Compound & Space group & System & Method & Result \\
\hline
In$_4$GaAs$_3$Sb$_2$ & R3m & at 6 GPa & N12 & lowest optical-branch frequency at the BZ center (negative for an imaginary mode) 22.73 1/cm \\
CsRhSe2 & P-3m1 & - & PBEsol & C$_{13}$ 34.21 GPa; C$_{33}$ 98.27 GPa; C$_{44}$ 27.65 GPa; Hill-averaged Poisson ratio 0.277; longitudinal sound velocity v$_l$ (polycrystalline) 3.905 km s⁻¹; v$_t$ (polycrystal) 2.169 km s⁻¹ \\